First-principles data

When Ta on In's site in zinc-blende InP in F-43m (charge +2) is calculated with r²SCAN, the shortest Ta–P distance around Ta (×4) is 2.41 Å and the stretching force constant between tantalum and each of its 4 nearest phosphorus atoms is 9.8 eV/Å².